Crystal & Symmetry & Method & Conduction-band Fröhlich electron–phonon coupling constant & Hole Fröhlich coupling constant & Average ħω_LO [meV] \\
\hline
LiBa4CuO4(CO3)2 & I-42m & DFT-r2SCAN & 7.01 & 7.18 & 41 \\